Calculated properties

LiPt in #187, neutral vacant lithium site, Li-rich by DFT (r2SCAN) → formation energy 1.09 eV
Rb2ZnSnTe4 in I-42m by hybrid DFT (HSE06) → energy of the cheapest swap of two unlike atoms 0.69 eV
Zr3N2 in R-3c, (10-14) surface by DFT (r2SCAN) → surface energy 2.25 J/m2
V4AlGeC2 in #187, rich: C by DFT (PBEsol) → surface energy of the lowest termination of the easiest face at the C-rich limit 1.35 J/m², work function of the lowest termination of the easiest face at the C-rich limit 5.38 eV
Bi2Te2O7 in #12 by HSE06 with spin-orbit coupling where it matters, over all directions → mean electron effective mass 1.21 m_e
ZnTi2V2N3 in P63/mmc by DFT (r2SCAN) → volume 10.7 Å³/atom
Hf4MnZn3 in P4/mmm, (001) surface by DFT (r2SCAN) (remark: on the Hf side of (001), next to Hf and Mn) → barrier to splitting adsorbed N2 in r2SCAN 0.25 eV, energy of N2's fragments side by side in r2SCAN -7.29 eV
Ba2PrRuO6 in #12 by r²SCAN+rVV10 → volume 15.4 Å³/atom
LiLuS2 in #166, (0001)-oriented surface, against: Si by HSE06, as a correction to r²SCAN+rVV10 → ionisation energy by HSE06 4.98 eV, electron affinity by HSE06 2.06 eV
zinc-blende CoO by DFT (r2SCAN) → elongation of the equilibrium shape 1, flatness of the equilibrium shape 1, share of the equilibrium shape on its main form of face 100 %, mean surface energy of the equilibrium shape 1.098 J/m², formation energy of a 5 nm particle -1.015 eV per atom, sphericity of the equilibrium shape 0.90
AuSb4Te7 in #164, (0001)-oriented surface by the study of adsorption in HSE06 (starting from r²SCAN+D4's structures) (remark: on one of two sides that nearly tie) → adsorption energy of CO by HSE06 0.02 eV
Ta5Ga2Sn in #69, (001)-oriented surface by RPA, on RPBE's structures → adsorption energy of CO in the RPA -3.01 eV
Pt5CdP in P4/mmm, (112) surface by DFT (r2SCAN) → work function 5.17 eV
Hf2Sn in #62 by DFT (r2SCAN) → volume 21.5 Å³/atom
PtSbS in #198 by r²SCAN+rVV10 → bulk modulus 116 GPa
Y6In3O in #36 by DFT (r2SCAN) → largest atomic moment 0.19 μB, magnetisation 0.00 T, size of the spin polarisation at Fermi level 0.00 %, lead of parallel spins over the best other order -5 meV per magnetic atom
Sr2HgIn3 in #8 by DFT (r2SCAN) → net magnetic moment 0.00 μB/atom
cubic PbZrO3 by hybrid DFT (HSE06) → computed band gap 3.48 eV
CaHf2N3 in #164 by DFT (r2SCAN) → shear modulus 157 GPa, Young's modulus 377 GPa
wolframite-type MnMoO4 in P2/c, (010) surface by HSE06, as a correction to r²SCAN+rVV10 → ionisation energy by HSE06 6.13 eV, electron affinity by HSE06 at the most stable face 3.97 eV
NaTbP2S6 in #2 by r²SCAN, without spin-orbit coupling, over all directions → mean electron effective mass 1.14 m_e
CuSbS in Pnma, (101) surface by r²SCAN+rVV10 → surface energy 0.54 J/m2
Ag2CdGeTe4 in #82, neutral vacant tellurium site by r²SCAN+rVV10 → change of the net moment by a vacancy 0.00 μB
Ti5Mn4Ag in #123, (001)-oriented surface by DFT (r2SCAN) (remark: on the Ti side of (001), next to Mn and Ti) → barrier to splitting adsorbed N2 in r2SCAN 0.29 eV, energy of N2's fragments side by side in r2SCAN -7.12 eV